Simulation summary

α-Al<sub>2</sub>O<sub>3</sub>, Ta<sub>Al</sub> center, charge +1, spin 1/2, about C1 symmetry, nucleus: Al with 6 O at 1.84 to 1.99 Å, 3.54 Å from the atom with the most spin by r²SCAN on HSE06 geometries (remark: the isotropic part lacks core polarization) → isotropic ²⁷Al HFCC 25.6 MHz, axial part b of the aluminum-27 hyperfine interaction (A∥ = A<sub>iso</sub> + 2b) 1.70 MHz
wurtzite AlN (P6<sub>3</sub>mc), Ga<sub>Al</sub>-Hf<sub>Al</sub> associate, charge 0, spin 1/2, about C1 symmetry, nucleus: Al with 4 N at 1.87 to 1.89 Å, 3.27 Å from the atom with the most spin by DD-PBE0 on HSE06 geometries (remark: the isotropic part lacks core polarization) → isotropic ²⁷Al HFCC 34.0 MHz, axial part b of the aluminum-27 hyperfine interaction (A∥ = A<sub>iso</sub> + 2b) 1.59 MHz